First-principles data

[PBE0-D3(BJ) on r²SCAN+rVV10 geometries] amorphous SiOCN with 11% H (modelled as Si40O40N18C10H14), one Ne atom, at one cell's lowest site, centred 2.68 Å from the nearest atom of the undisturbed glass, closest contact Ne to H 2.70 Å (remark: not checked against measurements; the glass is a bond-switching model): solution energy E_sol (gas-phase reference, negative = bound) = -0.09 eV
[r²SCAN on r²SCAN+rVV10 geometries] amorphous SiO2 of low density, one Cl2 molecule, at one cell's lowest site, centred 3.26 Å from the nearest atom of the undisturbed glass, closest contact Cl to O 2.95 Å (remark: not checked against measurements; the glass is a bond-switching model): solution energy E_sol (gas-phase reference, negative = bound) = -0.16 eV
[RPBE on r²SCAN geometries] ZrB2 (zirconium diboride) (#191), Cu substituting for Zr, element-rich limits at μi = μi(pure element) or where a vacancy formation energy reaches zero, other compounds neglected (remark: not checked against measurements; may not be converged with the cell's size): solution energy of Cu under Zr-rich conditions, relative to bulk Cu = 4.70 eV, solution energy of Cu under B-rich conditions, relative to bulk Cu = 1.71 eV
[rev-vdW-DF2 on r²SCAN+rVV10 geometries] a-SiO2 (1 OH per 6 Si, Si36O75H6 supercell), one HCl molecule, most stable site in a single supercell, center 2.79 Å from the nearest unperturbed host atom, shortest guest–host distance d(H–O) = 1.69 Å (remark: not checked against measurements; the glass is a bond-switching model): solution energy E_sol (gas-phase reference, negative = bound) = -0.35 eV
[PBEsol on rescaled r²SCAN geometries] AuAl2 (Fm-3m), Cl trapped at a vacancy of Au, Cl next to 8 Al, including the vacancy's formation, Cl taken from Cl2 gas, removed Au referred to the pure element (remark: not checked against measurements): solution energy without ZPE correction = 2.50 eV
[PBEsol on r²SCAN geometries] TaC (tantalum carbide) (#225), Li substituting for Ta, element-rich limits at μi = μi(pure element) or where a vacancy formation energy reaches zero, other compounds neglected (remark: not checked against measurements; may not be converged with the cell's size): solution energy of Li under Ta-rich conditions, relative to bulk Li = 0.89 eV, solution energy of Li under C-rich conditions, relative to bulk Li = 0.46 eV
[r²SCAN+rVV10 on r²SCAN geometries] an extra Mo atom in hydrogenated amorphous carbon (a-C:H) with 36% H, charge 0, mean over cells' lowest sites (remark: not checked against measurements; the glass is a bond-switching model; an electronic state is unsure): solution energy with respect to elemental bulk Mo = 2.07 eV, E_sol vs. isolated Mo atom = -3.92 eV
[RPBE on rescaled r²SCAN geometries] TiSi2 (titanium disilicide) (#70), Br trapped at a vacancy of Ti, Br coordination: 4 Ti + 10 Si, one Si shifted from Si site to Ti site, includes vacancy creation, reference states: gaseous Br2 for Br, pure element for removed Ti (remark: not checked against measurements): solution energy without ZPE correction = 5.59 eV, impurity solution energy after r2SCAN zero-point correction = 5.61 eV
[r²SCAN+rVV10 on rescaled r²SCAN geometries] Pt (platinum) (#225), F interstitial, lowest-energy site, F coordinated by 4 Pt, F from HF with H2 released (remark: not checked against measurements; run without spin, though r2SCAN would give the crystal moments): solution energy without ZPE correction = 5.16 eV, impurity solution energy after r2SCAN zero-point correction = 5.11 eV
[HSE06 on r²SCAN geometries] one Cu atom incorporated in the a-SiC:H network with 42% H, q = 0, average of the lowest-energy sites of the cells (remark: not checked against measurements; the glass is a bond-switching model): E_sol vs. isolated Cu atom = -1.15 eV
[PBE0-D3(BJ) on r²SCAN+rVV10 geometries] phosphosilicate glass with one P to eight Si (modelled as Si32P4O74), one Xe atom, at one cell's lowest site, centred 3.23 Å from the nearest atom of the undisturbed glass, closest contact Xe to O 3.30 Å (remark: not checked against measurements; the glass is a bond-switching model): solution energy E_sol (gas-phase reference, negative = bound) = -0.31 eV
[PBE0-D3(BJ) on r²SCAN+rVV10 geometries] amorphous silicon nitride with 20 at.% incorporated H (SiN:H, simulated as Si44N62H26), one NH3 molecule, most stable site in a single supercell, center 2.23 Å from the nearest unperturbed host atom, shortest guest–host distance d(N–H) = 2.13 Å (remark: not checked against measurements; the glass is a bond-switching model; for the intact gas, which may also react with the glass): solution energy E_sol (gas-phase reference, negative = bound) = -0.83 eV
[r²SCAN+rVV10 on r²SCAN geometries] low-density a-SiO2 with one extra In atom, q = +2 e, Fermi level in mid-gap, arithmetic mean over the global-minimum sites of the cells (remark: not checked against measurements; the glass is a bond-switching model): solution energy with respect to elemental bulk In = 3.88 eV, E_sol vs. isolated In atom = 1.23 eV
[PBEsol on r²SCAN geometries] additional tantalum atom in the amorphous Ta4N matrix, inserted into the largest voids, then relaxed, average over sites (remark: not checked against measurements; a learned potential made the glass): solution energy with respect to elemental bulk Ta = 0.13 eV
[r2SCAN] Al3Sc (Pm-3m), P trapped at a vacancy of Sc, P next to 8 Al and 1 Sc, including the vacancy's formation, P taken from PH3 with release of H2, removed Sc referred to the pure element (remark: not checked against measurements): solution energy without ZPE correction = 3.04 eV, E_sol (with ZPE) = 2.85 eV
[HSE06 on r²SCAN geometries] single Mg impurity atom in fluorosilicate glass (FSG) (SiOF) with 7% F, q = +2 e, Fermi level in mid-gap, arithmetic mean over the global-minimum sites of the cells (remark: not checked against measurements; the glass is a bond-switching model): E_sol vs. isolated Mg atom = -2.00 eV
[r2SCAN] added Ru atom in organosilicate glass (SiCOH), methyl-to-silicon ratio 2:3, q = +2 e, Fermi level in mid-gap, arithmetic mean over the global-minimum sites of the cells (remark: not checked against measurements; the glass is a bond-switching model): solution energy with respect to elemental bulk Ru = 7.08 eV, E_sol vs. isolated Ru atom = 0.81 eV
[r²SCAN on r²SCAN+rVV10 geometries] Si30C10O55H30 model of organosilicate glass (SiCOH) with a methyl-to-silicon ratio of 1:3, one CH4 molecule, at the minimum-energy site of one simulation cell, centre 3.06 Å from the closest atom of the guest-free glass, closest contact H···H = 2.83 Å (remark: not checked against measurements; the glass is a bond-switching model): solution energy E_sol (gas-phase reference, negative = bound) = -0.10 eV
[r²SCAN on r²SCAN+rVV10 geometries] sp²-bonded amorphous BN, one Kr atom, most stable site in a single supercell, center 2.76 Å from the nearest unperturbed host atom, shortest guest–host distance d(Kr–N) = 3.01 Å (remark: not checked against measurements; the glass is a bond-switching model): solution energy E_sol (gas-phase reference, negative = bound) = 0.65 eV
[HSE06 on r²SCAN geometries] an extra Cu atom in amorphous MgSiO3, charge -1, Fermi level at mid-gap, mean over cells' lowest sites (remark: not checked against measurements; a learned potential made the glass): E_sol vs. isolated Cu atom = 0.44 eV
[PBEsol on rescaled r²SCAN geometries] Ti2N (dititanium nitride) (#136), O interstitial, most stable position, O coordination: 6 Ti + 2 N, O precursor: H2O, by-product: H2 (remark: not checked against measurements): solution energy without ZPE correction = -1.60 eV, impurity solution energy after r2SCAN zero-point correction = -1.82 eV
[rev-vdW-DF2 on r²SCAN+rVV10 geometries] hydrogenated amorphous SiCN with 21 atomic percent hydrogen (simulated as Si46N32C26H28), one CO molecule, most stable site in a single supercell, center 2.16 Å from the nearest unperturbed host atom, shortest guest–host distance d(O–H) = 2.48 Å (remark: not checked against measurements; the glass is a bond-switching model; bonds of the glass change; for the intact gas, which may also react with the glass; counted from a lower form of the glass): solution energy E_sol (gas-phase reference, negative = bound) = -0.34 eV
[RPBE on r²SCAN geometries] an extra Zr atom in amorphous WN, relaxed from the largest voids, mean over sites (remark: not checked against measurements; a learned potential made the glass): solution energy with respect to elemental bulk Zr = -1.97 eV
[r²SCAN+rVV10 on rescaled r²SCAN geometries] Ni3Al (Pm-3m), C trapped at a vacancy of Al, C next to 6 Ni, including the vacancy's formation, C taken from CH4 with release of H2, removed Al referred to the pure element (remark: not checked against measurements; run without spin, though r2SCAN would give the crystal moments): solution energy without ZPE correction = 4.62 eV, impurity solution energy after r2SCAN zero-point correction = 4.08 eV
[PBEsol on r²SCAN geometries] interstitial Ru atom in phosphosilicate glass with P/Si ratio 1/8, q = +3 e, Fermi level in mid-gap, arithmetic mean over the global-minimum sites of the cells (remark: not checked against measurements; the glass is a bond-switching model): solution energy with respect to elemental bulk Ru = 9.38 eV, E_sol vs. isolated Ru atom = 1.62 eV
[PBEsol on r²SCAN geometries] CuAl2 (copper dialuminide) (#140), Ti substituting for Al, element-rich limits at μi = μi(pure element) or where a vacancy formation energy reaches zero, other compounds neglected (remark: not checked against measurements): solution energy of Ti under Cu-rich conditions, relative to bulk Ti = -0.45 eV, solution energy of Ti under Al-rich conditions, relative to bulk Ti = -0.19 eV
[optB86b-vdW on r²SCAN geometries] HfN (Fm-3m), Mn on Hf's site, rich limits set by the pure elements or spontaneous vacancies, ignoring other compounds (remark: not checked against measurements): solution energy of Mn under Hf-rich conditions, relative to bulk Mn = 2.54 eV, solution energy of Mn under N-rich conditions, relative to bulk Mn = 0.88 eV
[DD-PBE0 on r²SCAN geometries] an extra Na atom in amorphous TiSi2O6, charge +1, Fermi level at mid-gap, mean over cells' lowest sites (remark: not checked against measurements; a learned potential made the glass): E_sol vs. isolated Na atom = -4.29 eV
[RPBE on r²SCAN geometries] Rh (rhodium metal) (#225), substitutional Hf impurity (remark: not checked against measurements): Hf defect formation energy (reference: elemental bulk Hf) = -2.36 eV
[PBEsol on r²SCAN geometries] TaN (tantalum nitride) (#187), Ru substituting for N, element-rich limits at μi = μi(pure element) or where a vacancy formation energy reaches zero, other compounds neglected (remark: not checked against measurements; may not be converged with the cell's size): solution energy of Ru under Ta-rich conditions, relative to bulk Ru = 8.42 eV, solution energy of Ru under N-rich conditions, relative to bulk Ru = 11.08 eV
[r²SCAN on rescaled RPBE geometries] Co (cobalt) (#194), B trapped at a vacancy, FM, B–Co CN = 12, incl. E_f(vacancy), μ_B from B2H6 less the released H2 (remark: not checked against measurements; this functional tends to overestimate metals' moments): solution energy without ZPE correction = 1.07 eV, ZPE-corrected solution energy (ZPE from RPBE) = 0.65 eV
[PBEsol on r²SCAN geometries] NiSi (nickel monosilicide) (#62), Ag interstitial (remark: not checked against measurements; it pushes an atom of Ni off its site): Ag defect formation energy (reference: elemental bulk Ag) = 2.67 eV